{"formula": "La4Zn3Si", "sg": "P4/mmm, No. 123", "xc": "DFT (r2SCAN)", "resistivity times mean free path along worst axis [×10⁻¹⁶ Ω m²]": 28.4}